Within DFT (r2SCAN), tetragonal WSi₂ (I4/mmm) (C11b phase, (100) equibiaxial tensile strain, relaxed along the plane normal) (remark: past the first instability in r2SCAN) is found to have a length of the most stretched W–Si bond at 10% biaxial strain of 2.929 Å, a length of the most stretched W–Si bond at 11.4% biaxial strain of 2.985 Å, a length of the most stretched W–Si bond at 12% biaxial strain of 3.009 Å, a length of the most stretched W–Si bond at 13% biaxial strain of 3.054 Å and a length of the most stretched W–Si bond at 14% biaxial strain of 3.106 Å.